Simulation summary

* wolframite InTaO4 (P2/c), (001) surface, 10.3 Å film: PET-OMAD-S (machine-learned potential) surface energy 1.44 J/m²